Computed values

Task: estimate the r2SCAN result for Y2Sc4Au3C3 (C2/c).
Answer: volume 17.7 Å³/atom